Simulation summary

crystal	space group	system	measured	method	remark	surface energy [J/m²]
zinc-blende GaAs	F-43m	(110) surface, 4.0 Å film	surface energy 0.76 J/m² (single crystal, (110) face, double cantilever beam)	MACE-MPA-0 (machine-learned potential)	-	0.53
stishovite (SiO2)	P4_2/mnm	(100) face, slab thickness = 4.2 Å	SiO2 (phase not stated): mean surface energy 0.2577 J/m² (powder, filler surface in air, sum of dispersion and polar components, gravimetric wetting measurement)	WC	doubtful: it includes the strain energy of another functional's geometry	1.38